Simulation summary

## wurtzite GaN, Mg_Ga–Fᵢ complex, charge 0, Cs symmetry, local vibrational mode: the 5th highest of 6, in a phonon gap
r2SCAN meta-GGA results
share of the mode's kinetic energy (on an N 1.98 Å from the defect's Mg): 0.05
angle of the motion from the c axis (for the defect's Mg): 89 degrees

## 4H-SiC (P63mc), vanadium (V, which isn't a vacancy) on Si's site next to interstitial C, 4H polytype, charge +2, Cs symmetry, local vibrational mode: the 2nd highest of 3 found about its light atoms, mostly of atoms other than the defect's C, in a phonon gap
r2SCAN meta-GGA results
remark: further local modes may be missing
share of the mode's kinetic energy (on a C 1.47 Å from the defect's C): 0.55
share of the mode's kinetic energy (on a nearby Si, the higher in share of 2 such): 0.08
share of the mode's kinetic energy (on a nearby Si, the lower in share of 2 such): 0.07
share of the mode's kinetic energy (on a C 1.44 Å from the defect's C): 0.04